[r2SCAN meta-GGA] rhombohedral magnesium aluminum oxide (MgAl28O42) [R3, #146], neutral missing aluminum atom: change in total supercell magnetisation on introducing a vacancy = 1 Bohr magnetons
[r2SCAN meta-GGA] tetragonal tantalum gallium arsenide (TaGaAs) [P4/nmm, #129]: bulk modulus = 154 GPa
[HSE06 hybrid DFT] monoclinic RbSr2Th2Ti4VO16 [P21/c, #14]: theoretical smallest direct band-gap energy Eg,dir = 1.59 eV
[r2SCAN+rVV10] cubic bismuth oxide (Bi2O3) [Fd-3m, #227]: magnetization M = 0.00 μB per atom
[r2SCAN meta-GGA] CuPt3O4 [Pmmm]: shear modulus G = 37 GPa, tensile modulus = 104 GPa
[r2SCAN meta-GGA] trigonal Al2TeO6 [P-31m, #162]: formation enthalpy = -2.29 eV/atom
[HSE06 hybrid DFT] orthorhombic Ba4P2S [Pnma, #62]: theoretical smallest direct band-gap energy Eg,dir = 1.63 eV
[r2SCAN meta-GGA] tetragonal lithium zinc titanium sulfide (Li2Zn5TiS8) [P-4, #81]: cell volume per atom = 20.0 Å3/atom
[r2SCAN+rVV10] orthorhombic yttrium monosilicide (YSi) [Cmcm, #63]: shear modulus G = 58 GPa, tensile modulus = 142 GPa
[r2SCAN meta-GGA] hexagonal intermetallic OsAl2 [P6222, #180]: theoretical energy band gap = 0.48 eV
[DFT (PBEsol)] orthorhombic lanthanum nickel silicide (LaNi4Si) [Cmmm, #65]: magnetization M = 0.00 μB per atom
[derived from HSE06, and from the study of doping limits (r2SCAN, against HSE06's band edges)] triclinic zinc gallium sulfide (Zn2Ga2S5) [P1, #1]: Fermi energy range ΔEF between the two doping limits = 0.67 eV